According to r2SCAN, WMnRu2 (No. 225) has a reflectance at a wavelength of 450 nm of 65 %, a reflectance at a wavelength of 550 nm of 62 %, a reflectance at a wavelength of 633 nm of 60 % and a reflectance at a wavelength of 650 nm of 60 %.
At the r²SCAN+rVV10 level, LaCuI (No. 164) shows a reflectance at a wavelength of 450 nm of 25 %, a reflectance at a wavelength of 550 nm of 18 %, a reflectance at a wavelength of 633 nm of 23 % and a reflectance at a wavelength of 650 nm of 26 %.